Calculated properties

The band of the Si-O stretch of OH bonded to Si (2 modes per cell) at the reacting site after the step O-MoCl4* + H2O → O-MoCl3(OH)* + HCl (earlier: MoCl5 binds at O-H and loses Cl as HCl) on (101) surface of α-cristobalite SiO₂ with 4.9 Q³ silanols/nm² (1.6 nm² per periodic cell) was studied in r2SCAN+rVV10 (remark: such values missed their lab check in r2SCAN+rVV10; the product may have lower forms), where its intensity-weighted band centre (harmonic) equals 916 cm-1 and its ω_harm (D in place of H) equals 925 cm-1. The band of the symmetric Ti-Cl stretch of Cl bonded to Ru and Ti (mixed with the Ti-Cl stretch of Cl bonded to two Ru and Ti; Ru-Ti stretch of Ti bonded to three Cl and Ru; one mode per cell) at the reacting site after the step TiCl4 → TiCl3* + Cl* on bare Ru(0001) (1.0 nm² cell) was studied in r2SCAN+rVV10 (remark: such values missed their lab check in r2SCAN+rVV10; the product may have lower forms), where its harmonic vibrational frequency equals 331 cm-1. Within PBEsol, the band of the Mo-Cl stretch of Cl bonded to Mo (one mode per cell) at the reacting site after the step MoO2Cl2 → MoO2Cl* + Cl* on clean (100) surface of copper (1.0 nm² per periodic cell) (remark: such values missed their lab check in r2SCAN+rVV10; the product may have lower forms) is found to have a harmonic vibrational frequency of 414 cm-1. The band of the skeletal bend at La bonded to eight O (mixed with the Hf-O stretch of OH bonded to Hf and two La; bend of OH bonded to three La; one mode per cell) at the reacting site after the step O-H* + HfCl4 → O-HfCl3* + HCl on hydroxylated h-La₂O₃(0001) (10.0 OH nm⁻²) (1.2 nm² per periodic cell) was studied in r2SCAN+rVV10 (remark: such values missed their lab check in r2SCAN+rVV10; one of several forms of this termination; the product may have lower forms), where its harmonic vibrational frequency equals 470 cm-1. Within PBEsol, the band of the rock of CH2 bonded to C and Ru (mixed with the rock of CH3 bonded to C; twist of CH2 bonded to C and Ru; the lower in wavenumber of 2 such; one mode per cell) at the reacting site after the step Ru(dmbd)(CO)3 → Ru(dmbd)(CO)2* + CO* (dmbd = 2,3-dimethylbutadiene) on bare W(110) (1.1 nm² cell) (remark: such values missed their lab check in r2SCAN+rVV10; the product may have lower forms) is found to have a harmonic vibrational frequency of 951 cm-1. Within r2SCAN+rVV10, the band of the N-N stretch of NH2 bonded to Mo and N (mixed with the skeletal bend at Mo bonded to 10 Mo and N; one mode per cell) at the reacting site after the step N2H4 → NHNH2* + H* (N2H4 dissociates at a bond to H) on bare Mo(110) (1.1 nm² cell) (remark: such values missed their lab check in r2SCAN+rVV10; the product may have lower forms) is found to have a harmonic vibrational frequency of 910 cm-1 and an ω_harm (D in place of H) of 901 cm-1. Within PBEsol, the band of the twist of NH2 bonded to Hf and Si (mixed with the wag of NH2 bonded to Hf and Si; one mode per cell) at the reacting site after the step N-H* + HfCl4 → N-HfCl3* + HCl on β-Si₃N₄(101̄0) with surface densities of 4.5 nm⁻² for NH₂ and 4.5 nm⁻² for NH (1.3 nm² per periodic cell) (remark: such values missed their lab check in r2SCAN+rVV10; the product may have lower forms) is found to have a harmonic vibrational frequency of 1092 cm-1. The band of the O-H stretch of hydrogen-bonded OH bonded to two Hf (2 modes per cell) at the reacting site before the step O-H* + SiCl4 → O-SiCl3* + HCl on hydroxylated (1̄11) surface of monoclinic HfO₂ with 2.3 terminal OH/nm² and 2.3 bridging OH/nm² (1.3 nm² per periodic cell) was studied in r2SCAN+rVV10 (remark: such values missed their lab check in r2SCAN+rVV10), where its intensity-weighted band centre (harmonic) equals 3110 cm-1 and its ω_harm (D in place of H) equals 2269 cm-1.